First-principles data

When KMoH2Br8 (space group P-1, No. 2) is calculated with r²SCAN+U+rVV10, the volume is 29 Å³/atom.